compound, symmetry, method, superconducting critical temperature Tc (anisotropic Migdal–Eliashberg) [K]
TaSeBr, #12, anisotropic Eliashberg theory in PBEsol, 5.2